| crystal | system | theory | remark | adsorption energy before reaction (negative if bound) [eV] | reaction energy (from the separated reactants to the separated products) [eV] | reaction energy (from the separated reactants to the adsorbed products, before desorption) [eV] | desorption energy of the gaseous product [eV] |
|---|---|---|---|---|---|---|---|
| crystalline SiO$_{2}$ in the α-cristobalite form, (101) face, with 4.9 F atoms/nm² | ligand transfer F* + CH3OH → OCH3* + HF, which hands OCH3 to a top Si atom (originally bonded to 3 O and 1 F), 1.63 nm² surface cell | HSE06-D3(BJ)//r²SCAN+rVV10 | not checked against measurements | -0.36 | 0.22 | -0.05 | 0.26 |